Within r2SCAN, Ti2TaMo3Ru in Pnma is found to have a net magnetization of 0.00 μB/atom.

Within r2SCAN, Ca5LaGe3 in Imm2 is found to have a ρ of 3.31 g/cm³, an energy above the lowest-energy combination of other phases of 34 meV atom⁻¹, a cohesion energy of 3.59 eV per atom and an electronic density of states at the Fermi level N(EF) of 0.49 per eV per atom.

The (001) surface of KNb2W13Bi2 in P4/nmm was studied in r2SCAN+rVV10, where its surface energy equals 0.24 J/m2.

Within r2SCAN+rVV10, rock-salt ThN is found to have a net magnetization of 0.00 μB/atom.

Within HSE06, Ti₁₆Ge₇OsO₄₈ in P222, No. 16 is found to have a formation energy per atom of -2.58 eV per atom.

Li5AgO4 in Fddd was studied in r2SCAN, where its rigidity modulus equals 44 GPa and its Young's modulus (Y) equals 113 GPa.

VNb₂Ba₃O₉ in P3̄m1, No. 164 was studied in HSE06, where its computed bandgap energy equals 0.54 eV.

Y2O2Se in P-3m1 was studied in evGW0, where its computed bandgap energy equals 4.06 eV.

a V₅B₆(131) slab in Cmmm, No. 65 was studied in r2SCAN, where its surface energy equals 3.21 J/m2.

Within r2SCAN+D4, RhAl₃S₆ in Fdd2, No. 43 is found to have a net magnetization of 0.00 μB/atom.

an AuBa₃O₄(110) slab in I4/mmm, No. 139 was studied in r2SCAN+rVV10 (remark: may be polar), where its surface energy equals 0.80 J/m2.

Tc₂Ti₂Sc in R3̄m, No. 166 was studied in r2SCAN, where its volume equals 16.3 Å^3/atom.

Within r2SCAN+U, Mo₈PtCo₇Sr₁₆O₄₈ in P1̄, No. 2 is found to have a maximum atomic magnetic moment μ_max of 2.61 μ_B, a μ0M of 0.03 T and an energy of the lowest non-ferromagnetic order relative to the ferromagnetic state of -9 meV per magnetic atom.

Within HSE06, Bi2ThO4Te in P4/mmm (elements: metals) is found to have a formation energy of the most stable exchange antisite pair of 1.59 eV.

Within r2SCAN, Y₄SiTe₃ in P2/c, No. 13 is found to have a ρ of 5.57 g/cm³, an energy above the lowest-energy combination of other phases of 1 meV atom⁻¹, a cohesion energy of 4.98 eV per atom and an electronic density of states at the Fermi level N(EF) of 0.36 per eV per atom.

Si₃C₅ in I4̄2m, No. 121 was studied in r2SCAN, where its volume equals 9.1 Å^3/atom.

a ZrHfS₃(101̄) slab in C2/m, No. 12 was studied in BEEF-vdW, on RPBE's structures, where its H adsorption energy (BEEF-vdW) equals 0.34 eV.

Within r2SCAN, PtNiSi in P4/nmm, No. 129 is found to have a volume of 12.6 Å^3/atom.

RuBe8Ge7P16 in P-4 was studied in r2SCANh, where its formation energy per atom equals -0.33 eV per atom.

Within HSE06, FrRbS in R-3m is found to have a computed direct gap Eg^dir of 2.84 eV and a computed Eg (with SOC) of 2.50 eV.

MoB₆O₁₂ in R3̄, No. 148 was studied in HSE06, where its computed bandgap energy equals 4.18 eV.

Within r2SCAN+rVV10, ZnCdRb₂H₂Te₂ in P2₁/m, No. 11 is found to have a formation energy per atom of -0.60 eV per atom.

The (0001) surface of Sc8CN3 in R-3m was studied in r2SCAN (remark: on (0001), next to Sc), where its EFS(H₂ dissociation, adjacent fragments, r²SCAN) equals -2.25 eV.

Within PBEsol, Hf₄N₅H₂ in P3̄m1, No. 164 is found to have a volume of 10.5 Å^3/atom.